r2SCAN+rVV10 gives the ligand transfer F* + Sn(acac)2 → acac* + SnF(acac), which hands acac to a top Zn atom (originally bonded to 5 F) on (110) ZnF₂ (cell area 1.65 nm²) a new oxygen–zinc bond length in the product of 1.93 Å.